Simulation summary

Q: What does r²SCAN give for Au1 Ga1 Y1 (C2/m)?
A: The Au-site bond length averaged over the 10 nearest neighbours is 2.981 Å.